DFT results

When (NH4)2MnCl6 (space group I4/m) is calculated with r²SCAN+rVV10, the volume is 13 Å³ per atom.
We ran r²SCAN on rhombohedral BaSrZr₂N₄ (space group R3̄m, rhombohedral) and found that its net spin moment is 0.0 Bohr magnetons per atom.
When tetragonal MnNi₆Al (space group P4/mmm, tetragonal) is calculated with PBEsol, the volume is 11 Å³ per atom.
When orthorhombic NaB₂F₇ (space group P2₁2₁2, orthorhombic) is calculated with PBE, the mass per unit volume is 1.87 g cm⁻³, the signed distance to the hull of all other phases (positive above) is 2 meV per atom and the cohesive energy of the solid is 5.07 eV atom⁻¹.
We ran r²SCAN on tetragonal CaUH₅ (space group P4/mmm, tetragonal) and found that its volume is 11 Å³ per atom.
When CrVO4-type thallic phosphate is calculated with HSE06, the computed minimum vertical gap between the valence and conduction bands is 3.07 eV, the mass per unit volume is 6.26 g cm⁻³ and the signed distance to the hull of all other phases (positive above) is -61 meV per atom.
We ran r²SCAN on CsTi2Cl7 (space group P2/c) and found that its maximum local magnetic moment is 0.77 Bohr magnetons, its μ_0M is 0.00 T and its min(E_non-FM) − E_FM is -2 meV per magnetic atom.
When Cs2MnAuF8 (space group P-1) is calculated with r²SCAN+U+rVV10, the maximum local magnetic moment is 3.23 Bohr magnetons, the μ_0M is 0.00 T and the min(E_non-FM) − E_FM is -2.4 meV per magnetic atom.